r2SCAN+rVV10 gives the reaction Si-H* + BCl3 → Si-BCl2* + HCl (ligand exchange on a hydrogen-ended surface) on Si(111), with one H on each top Si atom (1.15 nm² cell) (remark: not checked against measurements) a reactant Ead (negative for exothermic adsorption) of -0.24 eV, a reaction energy from separated reactants to separated products of 0.62 eV, a reaction energy from isolated reactants to adsorbed products (before desorption) of 0.48 eV and a desorption energy of the gas-phase product of 0.14 eV.

r2SCAN+rVV10 gives the reaction O-H* + SiH3(NSi2H6) → O-SiH3* + disilazane (first ligand exchange) on amorphous SiO2 with 4.1 OH/nm² (1.45 nm² cell) (remark: not checked against measurements; one patch of a glass that a learned potential made) a pre-reaction adsorption energy, negative when bound of -0.66 eV, a reaction energy from separated reactants to separated products of -0.47 eV, a reaction energy from separated reactants to separated products, best site found of -0.57 eV, a reaction energy from separated reactants to adsorbed products, before desorption of -1.02 eV and a desorption energy of the gaseous product of 0.56 eV.